Calculated properties

When LiPdSi2 (space group Cmcm) is calculated with MACE-MPA-0 (machine-learned potential) (remark: doubtful: it relaxed to a cell whose proportions differ from the given one's by over 8%), the formation energy per atom is -0.33 eV per atom. We ran r2SCAN+D3(BJ) on PNbS4 (space group I-4) and found that its formation energy per atom is -0.50 eV per atom. When HgCaF2I2 (space group R-3m) is calculated with DFT-LDA (remark: doubtful: it includes the strain energy of another functional's geometry), the formation energy per atom is -1.72 eV per atom. We ran GGA-PBE on TaSiGe (space group F222) and found that its formation energy per atom is -0.28 eV per atom.